DFT results

## C14H8S2 in P21/c, at 2 GPa
rVV10 results
hole mass (harmonic mean over directions): 1.871 m_e

## Co₂Pd₂Ni₃ in Imm2, no. 44
PBEsol results
net magnetic moment: 0.89 μB per atom

## Ca2Au4GaGe3 in P-4m2, +0.5% uniaxial strain along [001]
TPSS results
computed band gap: 0.00 eV

## Fe₇InN₂ in Fm3̄m, no. 225
MS-PBEl results
density of states within about 0.2 eV of the Fermi level: 0.572 states/eV per atom
spin polarisation near the Fermi level: -45.83 %
largest spin moment on one atom: 3.128 μB

## MgLa₂CoAu in P4/mmm, no. 123
mBEEF results
formation energy: -0.35 eV per atom

## C₆H₈O₄ in P1̄, no. 2
LDA results
remark: doubtful: it includes the strain energy of another functional's geometry
formation energy: -0.55 eV per atom

## La₂PtCuAl₄ in Amm2, no. 38
r2SCAN results
bulk modulus: 83 GPa

## CoPd₅ in Cmmm, no. 65, P = 7.5 GPa
r²SCAN-L results
density of states within about 0.2 eV of the Fermi level: 1.202 states/eV per atom
spin polarisation near the Fermi level: -53.61 %
largest spin moment on one atom: 2.137 μB

## PbMnZnF₆ in P312, no. 149
PBEsol results
mean electron effective mass: 0.59 electron masses

## Ba3BiO in Pm-3m, -1% biaxial strain in the (111) plane
PBEsol results
volume: 30.5 Å³ per atom

## V7Ru in I4/mmm, -1.5% uniaxial strain along [001]
HSE06 results
computed band gap: 0.00 eV

## Ba₂In₅Al₃ in P4̄m2, no. 115
PBEsol results
computed band gap: 0.00 eV

## Sc₄IrAu₂Zn in R3̄m, no. 166
HSE06 results
density of states within about 0.2 eV of the Fermi level: 0.501 states/eV per atom

## AlB2-type hafnium diboride in P6/mmm, no. 191, uniaxially strained by +3% along [0001], zero transverse strain
PBEsol results
density of states within about 0.2 eV of the Fermi level: 0.102 states/eV per atom
energy relative to the unstrained cell: 12.35 meV/atom
uniaxial stress, positive in tension: 13.39 GPa

## YCuSe₂ in C2/m, no. 12
PBEsol results
bulk modulus: 58 GPa

## Fr₃HF₂ in P3̄m1, no. 164
PBEsol results
formation energy: -1.74 eV per atom